DFT results

HSE06 gives the V_Si× defect (site 1 of 3) in Ge3Si (P3, no. 143) (72-atom cell) a calculated largest energy gap near the Fermi level of 0.281 eV.